Simulation summary

Compound; System; Method; Remark; Unit-cell parameter frozen at the single-layer value [Å]; Interlayer adhesion energy per interface [meV Å⁻²]; Δφ (electrostatic potential in vacuum, above minus below) [mV]; Vertical 2D polarization (up is positive) [pC/m]
5-layer stack of BN in Ab Ba Ac Ca Ac stacking; stacking written from the bottom layer up, anion sites capitalized; rev-vdW-DF2; not checked against measurements; 2.509; 21.20; 143.0; 1.266